Compound; Space group; Method; Remark; Result
monoclinic AgPS₂; C2/c; r2SCAN shifted to the HSE06 gap; -; "computed onset–gap separation (E_onset − E_gap) 0.25 eV; photon energy at which the direct absorption coefficient reaches 10 μm⁻¹ 2.86 eV; linear absorption coefficient (direct transitions, 589 nm) 0.00 per μm; ideal solar cell efficiency for a 0.5 μm thick absorber with direct absorption only 9.4 %"
tetragonal Rb2TeI6; P4/mnc; r2SCAN shifted to the HSE06 gap with spin–orbit coupling; -; "computed onset–gap separation (E_onset − E_gap) 0.25 eV; photon energy at which the direct absorption coefficient reaches 10 μm⁻¹ 2.16 eV; linear absorption coefficient (direct transitions, 589 nm) 5.9 per μm; ideal solar cell efficiency for a 0.5 μm thick absorber with direct absorption only 18.7 %"
monoclinic Li₃HoEr₂Te₆ (lithium holmium erbium telluride); C2/m; r2SCAN+rVV10 shifted to the HSE06 gap; 4f levels left out; "computed onset–gap separation (E_onset − E_gap) 1.30 eV; photon energy at which the direct absorption coefficient reaches 10 μm⁻¹ 2.97 eV; linear absorption coefficient (direct transitions, 589 nm) 0.00 per μm; ideal solar cell efficiency for a 0.5 μm thick absorber with direct absorption only 2.9 %"
triclinic C₂₆H₂₀MnN₁₀O₄S₂; P-1; r2SCAN+rVV10 shifted to the HSE06 gap; -; "computed onset–gap separation (E_onset − E_gap) 1.22 eV; photon energy at which the direct absorption coefficient reaches 10 μm⁻¹ 4.71 eV; linear absorption coefficient (direct transitions, 589 nm) 0.00 per μm; ideal solar cell efficiency for a 0.5 μm thick absorber with direct absorption only 4.0 %"
rhombohedral Pa₂O₂SeS₂; R-3m; r2SCAN+rVV10 shifted to the HSE06 gap; -; "computed onset–gap separation (E_onset − E_gap) 0.05 eV; photon energy at which the direct absorption coefficient reaches 10 μm⁻¹ 1.86 eV; linear absorption coefficient (direct transitions, 589 nm) 18 per μm; ideal solar cell efficiency for a 0.5 μm thick absorber with direct absorption only 30.2 %"
K2MnZr2Se6; C2/m; r2SCAN+rVV10 shifted to the HSE06 gap; -; "computed onset–gap separation (E_onset − E_gap) 0.17 eV; photon energy at which the direct absorption coefficient reaches 10 μm⁻¹ 2.20 eV; linear absorption coefficient (direct transitions, 589 nm) 4.7 per μm; ideal solar cell efficiency for a 0.5 μm thick absorber with direct absorption only 22.1 %"
trigonal BeAcGeH; P3m1; r2SCAN shifted to the HSE06 gap; -; "computed onset–gap separation (E_onset − E_gap) 0.63 eV; photon energy at which the direct absorption coefficient reaches 10 μm⁻¹ 1.65 eV; linear absorption coefficient (direct transitions, 589 nm) 46 per μm; ideal solar cell efficiency for a 0.5 μm thick absorber with direct absorption only 15.5 %"
monoclinic Sr₂SiTe₂Se₂; P2₁/m; r2SCAN+rVV10 shifted to the HSE06 gap; -; "computed onset–gap separation (E_onset − E_gap) 0.97 eV; photon energy at which the direct absorption coefficient reaches 10 μm⁻¹ 2.93 eV; linear absorption coefficient (direct transitions, 589 nm) 0.19 per μm; ideal solar cell efficiency for a 0.5 μm thick absorber with direct absorption only 8.4 %"
orthorhombic NaTh₂P₃ (sodium thorium phosphide); Immm; r2SCAN+rVV10 shifted to the HSE06 gap; -; "computed onset–gap separation (E_onset − E_gap) 0.39 eV; photon energy at which the direct absorption coefficient reaches 10 μm⁻¹ 1.67 eV; linear absorption coefficient (direct transitions, 589 nm) 27 per μm; ideal solar cell efficiency for a 0.5 μm thick absorber with direct absorption only 18.6 %"
LiF3; R-3m; r2SCAN shifted to the HSE06 gap; -; "computed onset–gap separation (E_onset − E_gap) 0.04 eV; photon energy at which the direct absorption coefficient reaches 10 μm⁻¹ 4.13 eV; linear absorption coefficient (direct transitions, 589 nm) 0.00 per μm; ideal solar cell efficiency for a 0.5 μm thick absorber with direct absorption only 0.0 %"
orthorhombic AlS (aluminum monosulfide); Pnnm; r2SCAN shifted to the HSE06 gap; -; "computed onset–gap separation (E_onset − E_gap) 0.15 eV; photon energy at which the direct absorption coefficient reaches 10 μm⁻¹ 3.50 eV; linear absorption coefficient (direct transitions, 589 nm) 0.00 per μm; ideal solar cell efficiency for a 0.5 μm thick absorber with direct absorption only 7.1 %"
tetragonal Ba₈As₅I; I-4; r2SCAN+rVV10 shifted to the HSE06 gap; -; "computed onset–gap separation (E_onset − E_gap) 0.07 eV; photon energy at which the direct absorption coefficient reaches 10 μm⁻¹ 2.17 eV; linear absorption coefficient (direct transitions, 589 nm) 6.8 per μm; ideal solar cell efficiency for a 0.5 μm thick absorber with direct absorption only 27.3 %"
trigonal FrAu₃S₂ (francium gold sulfide); P-3m1; r2SCAN shifted to the HSE06 gap with spin–orbit coupling; -; "computed onset–gap separation (E_onset − E_gap) 0.06 eV; photon energy at which the direct absorption coefficient reaches 10 μm⁻¹ 3.16 eV; linear absorption coefficient (direct transitions, 589 nm) 0.00 per μm; ideal solar cell efficiency for a 0.5 μm thick absorber with direct absorption only 10.3 %"
orthorhombic PbNa₂TeO₆; Pnn2; r2SCAN shifted to the HSE06 gap; -; "computed onset–gap separation (E_onset − E_gap) 0.68 eV; photon energy at which the direct absorption coefficient reaches 10 μm⁻¹ 3.80 eV; linear absorption coefficient (direct transitions, 589 nm) 0.00 per μm; ideal solar cell efficiency for a 0.5 μm thick absorber with direct absorption only 2.7 %"
tetragonal Cs₂AgMgF₆ (cesium silver magnesium fluoride); P4/mmm; r2SCAN shifted to the HSE06 gap; -; "computed onset–gap separation (E_onset − E_gap) 0.01 eV; photon energy at which the direct absorption coefficient reaches 10 μm⁻¹ 1.91 eV; ideal solar cell efficiency for a 0.5 μm thick absorber with direct absorption only 24.9 %"
orthorhombic B (boron); Pnnm; r2SCAN shifted to the HSE06 gap; -; "computed onset–gap separation (E_onset − E_gap) 0.18 eV; photon energy at which the direct absorption coefficient reaches 10 μm⁻¹ 2.47 eV; linear absorption coefficient (direct transitions, 589 nm) 0.00 per μm; ideal solar cell efficiency for a 0.5 μm thick absorber with direct absorption only 13.3 %"